First-principles data

## monoclinic HfO2(-111) slab with a hydroxylated surface, OH densities 2.3 per nm² (terminal) and 2.3 per nm² (bridging), etch step *Hf + *OH + HF(g) → *Hf-F + H2O(g) (HF turning OH into H2O), 1.31 nm² cell
r2SCAN+rVV10 results
remark: the saddle covers only a later part of the step
TS Bader partial charge on the reacting Hf atom: 2.74 e
TS Bader partial charge on the reacting O atom: -1.24 e
TS Bader partial charge on the reacting F atom: -0.78 e
TS Bader partial charge on the reacting H atom: 0.63 e